Simulation summary

At the r2SCAN+rVV10 level, α-PbO2-type TiO2 with 1 Ca and 2 Ta both substituting for Ti per 8 formula units (lowest arrangement found, stress-free, space group C2) (remark: not checked against measurements; functionals give different forms of the α-PbO2-type cell; the α-PbO2-type cell's phonons weren't tested) shows an average length of the bonds to tantalum of 1.983 Å, an effective CN of Ta atoms of 5.8, an average length of the bonds to titanium of 1.932 Å, an effective CN of Ti atoms of 5.2, an average length of the bonds to calcium of 2.248 Å and an effective CN of Ca atoms of 5.8.

At the r2SCAN+rVV10 level, rutile-structured TiO2 with Ti-site co-substitution of 1 Ba and 2 Ta per 8-f.u. supercell (lowest arrangement found, stress-free, space group Cm) (remark: not checked against measurements; the rutile cell is probably only metastable; the rutile cell is partly reconstructed) shows an average length of the bonds to tantalum of 1.975 Å, a shortest Ta bond length of 1.871 Å, an effective CN of Ta atoms of 5.7, a max. Ta displacement from ideal site of 0.26 Å, an average length of the bonds to titanium of 1.890 Å and a shortest Ti bond length of 1.756 Å.